DFT results

With HSE06, we obtain for monoclinic MoMgO4 (space group C2/c) a formation energy of -2.21 eV per atom. Experiment gives MoMgO4 (C2/m) a formation enthalpy of -1400.1 kJ/mol (298 K).
With r2SCAN+rVV10, we obtain for trigonal WTaSe2Te2 (space group P3m1) a formation energy of -0.47 eV per atom.
With vdW-DF-cx, we obtain for rhombohedral HfScN2 (space group R-3m) (remark: doubtful: it includes the strain energy of another functional's geometry) a formation energy of -2.35 eV per atom.
Calculations on triclinic Au4Mg2Se5S3 (space group P1) with HSE06 yield a formation energy of -0.40 eV per atom.